When AlGa$_2$In$_2$P$_4$Sb (No. 6) is calculated with MACE-MPA-0+D3(BJ) (machine-learned potential), the volume is 23.9 A^3/atom. As measured, Al2S3 (P61) has a formation enthalpy of -724 kJ/mol (single crystal, 298 K). We ran rVV10 on Al2S3 (Cmc21) and found that its ΔE$_f$ is -1.22 eV/atom. We ran hybrid DFT (HSE06) on the (100) surface of Ag2AlBSe4 (I-4) (8.6 Å film) and found that its CBM depth below vacuum is 4.24 eV. We ran DFT (r2SCAN) on Zn$_\text{i}$[0] in Zn$_5$Be$_2$S$_4$Se$_3$ (No. 160) (56-site supercell) and found that its maximum atomic displacement in the host lattice is 0.213 Å.